Computed values

compound & case & theory & remark & ¹⁷O quadrupolar coupling constant C_Q [MHz] \\
\hline
amorphous In2O3 & O atom (bonded to 4 In at 2.13 to 2.36 Å), defect-free, quenched sample 5 & r2SCAN with semicore states & such values missed their lab check; a learned potential made the glass & 1.95 \\